Within r2SCAN meta-GGA, Mg2Co3Ga in R-3m (+2% biaxial strain in the (0001) plane, other dimensions held) (remark: without LO-TO splitting) is found to have a highest phonon wavenumber at q = 0 (without LO–TO splitting) of 313 1/cm.
trigonal Mn₆N in No. 162 was studied in DFT (PBEsol) (remark: without LO-TO splitting), where its highest phonon wavenumber at q = 0 (without LO–TO splitting) equals 688 1/cm.